Computed values

Crystal; Space group; Theory; Result
Ru2SrO6; #162; PBEsol+DMFT; "long-time d-shell moment in the paramagnet (maximum over sites) 0.790 μB; max. d-shell μ_inst 1.857 μB; effective mass enhancement 1.942"
NiScLiGe; #216; PBEsol+DMFT; "long-time d-shell moment in the paramagnet (maximum over sites) 0.018 μB; max. d-shell μ_inst 0.988 μB"